Calculated properties

| Formula | Symmetry | Case | Theory | Remark | Result |
|---|---|---|---|---|---|
| amorphous In-Ga-Zn oxide (In:Ga:Zn = 3:2:1) | - | O atom (bonded to 2 In, 1 Ga and 1 Zn; 3.44 Å from the defect) at interstitial H (charge -1; as H on metal; nearest metals In at 1.8 Å, Ga at 1.9 Å, Ga at 2.3 Å, In at 2.6 Å and Ga at 3.7 Å) | HSE06 on r2SCAN geometries | such values missed their lab check; a learned potential made the glass; usually not the lowest form at this charge; includes a lasting rearrangement of the glass; the sign means little, as η is near 1 | NQCC C_Q for ¹⁷O 3.45 MHz |
| bixbyite diindium trioxide | Ia-3 | substitutional tellurium on the oxygen site, spin-polarized, total moment 0 μB at charge state +4 and 1 μB at charge state +3 | r²SCAN | it has rearranged away from the named sites; one charge is never the lowest (negative U); this method missed its lab check | trap level Et − Ev (+4/+3) 1.16 eV; trap depth Ec − Et (+4/+3) 0.51 eV |
| amorphous In-Ga mixed oxide with a molar In-to-Ga ratio of 1:2 | - | Ga atom (bonded to 4 O; 3.39 Å from the defect) at interstitial H (charge -1; as a hydroxyl; nearest metals Ga at 2.5 Å, Ga at 2.6 Å, In at 2.6 Å, Ga at 2.8 Å and In at 2.8 Å) | LAK on r2SCAN geometries | such values missed their lab check; a learned potential made the glass; metals trap two of the electrons, and in HSE06 such forms are almost never as stable as charge +1; includes a lasting rearrangement of the glass | ⁷¹Ga quadrupolar coupling constant C_Q -8.9 MHz |
| 2×1-reconstructed (100) face of silicon with one hydrogen atom chemisorbed on every dimer atom | - | band of the N-C stretch of CH2 bonded to C and N (mixed with the N-C stretch of CH3 bonded to N; the higher in wavenumber of 2 such; 3 modes per cell) at the reacting site after the step Si-H* + Hf(NEtMe)4 → Si-Hf(NEtMe)3* + HNEtMe, 1.2 nm² per periodic cell | PBEsol | not checked against measurements; the product may have lower forms; rough, from few k-points | in-plane infrared intensity Ix + Iy per cell 68 km/mol |
| vacuum-separated Hf0.5Zr0.5O2 (111) slab containing 5 cation planes and constructed from the nonpolar orthorhombic structure (space group Pbcn) | - | indexed with a = 4.9 Å, b = 5.7 Å, c = 5.2 Å, alternating Hf/Zr layers, coverage of 1 HF per 48 Å² surface cell on each side | PBEsol on r2SCAN+rVV10 geometries | not checked against measurements | parent bulk phase energy with the monoclinic (P21/c) bulk set to zero 146.2 meV per cation |
| H-covered Ge(001)-2×1 | - | reaction Ga(CH3)3(g) + H* → Ga(CH3)2* + CH4(g) (exchange with a surface group; the two bonds swap partners) at a surface Sn atom next to Ge, 2.56 nm² cell | ωB97M-V//r2SCAN+rVV10 | not checked against measurements | precursor-state adsorption energy before reaction (negative = bound) -0.56 eV; reaction energy after desorption of the gaseous product, relative to the separated reactants -1.20 eV; energy of reaction from isolated reactants to adsorbed products, before any product desorbs -1.36 eV; energy needed to release the adsorbed product into the gas phase 0.16 eV |
| zircon-type hafnium(IV) silicate | - | pair made of substitutional titanium on the hafnium site and substitutional phosphorus on the silicon site, charge -3, spin 1, about C1 symmetry, nucleus: Ti with 7 O at 2.10 to 2.44 Å, part of the defect and with the most spin | r2SCAN on HSE06 geometries | not checked against measurements | ⁴⁷Ti quadrupolar coupling constant 45.5 MHz |
| Al4AsSb3 | P-43m | substitutional rhenium on the aluminum site, ordered alloy, elemental reference states for all atomic chemical potentials | HSE06 | a hybrid suits this metal reservoir poorly; not checked against measurements | formation energy (EF = Eg/2) 3.80 eV; equilibrium charge state for a mid-gap Fermi level 0.00 e; E_form at the VBM (q = +1) 3.44 eV; E_form at the VBM (q = 0) 3.80 eV; E_form at the VBM (q = -1) 5.01 eV |
| La,Mo co-doped antipolar orthorhombic Pbca ZrO2 with 12.5% La and 6.25% Mo on the cation sites | - | zero stress, one Zr26La4Mo2O64 special quasirandom structure (SQS) | PBEsol | not checked against measurements | energy relative to the polar orthorhombic Pca2_1 phase 4.7 meV per formula unit |
| HCO(ads) on Ir(211) with an initial acetylacetonate coverage of 1.6 per nm² | - | 1.82 nm² cell, acac: acetylacetonate | rev-vdW-DF2 | the layer has a lower arrangement that the search missed; the search may have missed a lower arrangement of the layer | shortest C–Ir bond length between adsorbate and surface 1.94 Å; shortest O–Ir bond length between adsorbate and surface 2.12 Å; length of the C–H bond in the adsorbed state 1.11 Å; length of the C–O bond in the adsorbed state 1.28 Å |
| gaseous AlH3(OH2) | - | name: aquatrihydridoaluminium | binary-encounter-Bethe (BEB) theory on G0W0 levels//ωB97X-D3(BJ) | not checked against measurements | σ_ion (total, electron impact, 100 eV) 6.64 Å²; σ_ion (total, electron impact, 200 eV) 5.06 Å²; σ_ion (total, electron impact, 500 eV) 2.90 Å²; σ_ion (total, electron impact, 1000 eV) 1.74 Å² |
| substitutional Cu on the Ti site at the Σ5 (210)/[001] STGB of rock-salt TiN | - | 0.80 nm² per solute atom | RPBE | not checked against measurements; the solute relaxes over 1 Å off that site | lowest segregation energy, referenced to a substitutional site in bulk TiN (negative values favour segregation) -0.88 eV |
| amorphous phase of In-Ga-Zn-O with 2:1:3 cation stoichiometry | - | Zn atom (bonded to 5 O; 3.50 Å from the defect) at an O vacancy (charge +2; the missing O was bonded to 1 In, 1 Ga and 2 Zn; nearest metals Zn at 2.2 Å, Ga at 2.3 Å, Zn at 2.4 Å, In at 2.6 Å and Zn at 3.4 Å) | r²SCAN | such values missed their lab check; a learned potential made the glass | ⁶⁷Zn C_Q 15.5 MHz; EFG asymmetry parameter η 0.28 |
| an extra Co atom in amorphous Al2SiO5 | - | charge +1, mean over cells' lowest sites | r²SCAN | a learned potential made the glass | electrons lost by Co according to Bader charge analysis 0.81 e; total magnetic moment 2 μ_B |
| one-third dissociated H2S monolayer on zinc-blende ZnS(110) (one molecule per surface Zn, fragments SH and H) | - | gain peak (mostly the S-H stretch of hydrogen-bonded SH2 bonded to Zn; the lower in wavenumber of 2 such) in the infrared difference spectrum (after less before, reacting groups only, field normal to the surface, 20 cm-1 line width) of the step S-H* + MoO2Cl2 → S-MoO2Cl* + HCl, 1.2 nm² per periodic cell | r2SCAN+rVV10 | the product may have lower forms | harmonic normal-mode frequency 2266 1/cm |
| AlAs8Ga7 | F-43m | copper interstitial defect, ordered alloy | DD-RSH-CAM | a lower state may be missing; this method missed its lab check | most positive thermodynamically stable charge state 1 e; minimum stable charge q_min 0.00 e |
| La,P co-doped antipolar orthorhombic Pbca HfO2 with 9.38% La and 9.38% P on the cation sites | - | zero stress, one Hf26La3P3O64 special quasirandom structure (SQS) | r²SCAN | not checked against measurements | smallest of the three pseudocubic lattice parameters 5.054 Å; intermediate pseudocubic lattice constant 5.088 Å; long-axis lattice parameter of the pseudocubic cell 5.324 Å |
| amorphous In-Zn oxide (In:Zn = 1:1) | - | O atom (of a hydroxyl; neighbours In at 2.17 Å (which has 5 O), Zn at 2.18 Å (5 O), In at 2.36 Å (5 O); H at 0.985 Å; 0.98 Å from the defect) at interstitial H (charge -1; as a hydroxyl; nearest metals Zn at 2.5 Å, Zn at 2.5 Å, In at 2.6 Å, In at 2.9 Å and In at 3.1 Å) | LAK ΔSCF on r2SCAN geometries | a learned potential made the glass; it may ionize in a larger cell; metals trap two of the electrons, and in HSE06 such forms are almost never as stable as charge +1; includes a lasting rearrangement of the glass; without the cell's charged background, about 0.2 eV higher per unit of positive charge | ΔEB(O 1s) with respect to the pristine-film O average 1.69 eV |
| α-cristobalite SiO2(101) surface with 4.9 single silanol groups per nm² | - | band of the O-H stretch of hydrogen-bonded OH2 bonded to La (one mode per cell) at the reacting site after the step La-O-H* + Hf(NMe2)4 → La-O-Hf(NMe2)3* + HNMe2 (earlier: LaCp3 binds at O-H and loses Cp as CpH, then H2O replaces the grafted group's Cp with OH, releasing CpH (twice)), 1.6 nm² per periodic cell | PBEsol | such values missed their lab check in r2SCAN+rVV10; another conformer than in r2SCAN+rVV10; other bonds also changed, which the equation doesn't show; the product may have lower forms | harmonic normal-mode frequency 2867 1/cm |
| wurtzite BeO | P63mc | Pt on Be's site | DD-RSH-CAM | - | d_min(Pt–Be), q = -4 2.16 Å; Δr(Pt) from the lattice site, q = -4 0.08 Å |
| 3C-SiC | F-43m | B on C's site next to N on C's site, 3C polytype, charge +1, spin 1/2, about Cs symmetry, nucleus: Si with 3 C at 1.89 Å and 1 B at 1.94 Å, 1.94 Å from the atom with the most spin | PBEsol on HSE06 geometries | - | atomic spin population (Voronoi partitioning) 0.005 electrons |
| an O dangling bond (backed by two Hf) with F in place of the O near the interface of amorphous HfO2 on monolayer WS2 | - | 1.4 Å into the amorphous HfO2 from interface 2 | r2SCAN+rVV10 | one site in one model; shallow levels aren't counted | q (stable for all EF in the 1L-WS2 gap) 0.00 e |
| layered hexagonal (held flat) AlN with Sr on 12.5% of the cation sites and Ti on 12.5% of the cation sites | - | stress-free, one quasi-random Al36Sr6Ti6N48 cell | r2SCAN+rVV10 | not checked against measurements | a 3.480 Å; c lattice parameter 4.229 Å |
| (110) surface of tungsten carrying 0.9 F per nm² on the terrace | - | etch step *WO2F + *F → WO2F2(g) (the W is an adatom, and takes F from the terrace), 1.13 nm² slab cell | RPBE//r2SCAN+rVV10 | not checked against measurements; a higher saddle may lie on the way; the saddle may be that of another motion | activation energy 0.09 eV; barrier for the reverse step, starting from the adsorbed products 0.12 eV; maximum energy climb along the path through desorption, from any state to a later one 2.51 eV |